First-principles data

Formula, Symmetry, Case, Functional, Volume [Å^3/atom]
MoZr5, C2/m, -, BEEF-vdW, 21.8
ordered Ga0.25Sc0.25In0.5N, Cm, (100) plane strained biaxially by -2%, MACE-MPA-0 (machine-learned potential), 11.5